Computed values

Within PET-MAD-S 1.6 (machine-learned potential), Nb substituting for Ti in HfTiSi4 (space group F222) (1 in 6) is found to have a substitution energy of -0.20 eV.

Within PBE, Cd substituting for Ag in AgAlSe2 (space group I212121) (under -1.5% of biaxial strain in the (100) plane, 1 in 8) is found to have a substitution energy of 0.61 eV.

Within PET-OMAD-S (machine-learned potential), a (11-20) slab of cadmium tin diphosphide (CdSnP2) (space group P3m1) (d_slab = 8.3 Å) is found to have a surface energy of 0.50 J/m2.

Experiment gives SnS2 (P-3m1) an electron affinity of 4.16 eV (single crystal, 300 K, slight surface contamination, possible band bending, XPS and IPES). A two-dimensional structure of 2H-stannic sulfide (space group P-3m1) (1L) was studied in HSEsol, where its electron affinity (EA) equals 5.02 eV.

Within PBE, an In(Ge) center in magnesium germanium nitride (MgGeN2) (space group P3m1) (substituted fraction x = 1/9) is found to have a substitution energy of 1.09 eV.

molybdenum mononitride (MoN) (space group P6_3/mmc) was studied in LDA (VWN), where its density of electronic states g(E) within roughly 0.4 eV on either side of the Fermi level equals 0.430 states/eV per atom.

Sn3N4 (space group I-43d) was studied in MACE-MPA-0 (machine-learned potential), where its average volume per atom equals 15.5 Å^3/atom.

A (100) slab of orthorhombic ruthenium diboride (d_slab = 4.3 Å) was studied in r²SCAN, where its vacuum work function equals 4.91 eV.

Within PBEsol, HfSTe (space group P3m1) is found to have a density of electronic states g(E) within roughly 0.4 eV on either side of the Fermi level of 0.232 states/eV per atom.

Within r2SCAN+D3(BJ), a Sc(Hf) center (3-fold site) in Hf2S2SeTe (space group P3m1) (25% Sc doping) is found to have an a-axis lattice constant of 3.708 Å, a c lattice constant of 12.60 Å, a mean dopant–neighbour distance over the 3 closest atoms of 2.463 Å and a relative change in mean atomic volume of -0.314 %.

A (001) slab of elemental tantalum (Ta) (space group Im-3m) (d_slab = 21.3 Å) was studied in AM05, where its density of electronic states g(E) within roughly 0.2 eV on either side of the Fermi level equals 1.114 states/eV per atom.

Within r²SCAN, a Cd(Ga) center (next to 1 P and 3 Sb) in Ga2PSb (space group R3m) (12.5% Cd doping) is found to have a density of electronic states g(E) within roughly 0.4 eV on either side of the Fermi level of 0.144 states/eV per atom.

Within PBE+rVV10L, a two-dimensional structure of Pt3Se4Te2 (space group P3m1) (1L) (remark: doubtful) is found to have a density of electronic states g(E) within roughly 0.2 eV on either side of the Fermi level of 0.242 states/eV per atom.

Ta2Ba3O8 (space group R-3m) was studied in HSE06@PBE, where its calculated bandgap energy equals 6.09 eV.

Within SevenNet-0 (machine-learned potential), CdHgS2 (space group P3m1) is found to have an average volume per atom of 26.7 Å^3/atom.

A (100) slab of strontium magnesium tungstate (Sr2MgWO6) (space group I4/m) (d_slab = 11.3 Å) was studied in r²SCAN, where its VBM depth below vacuum equals 5.56 eV.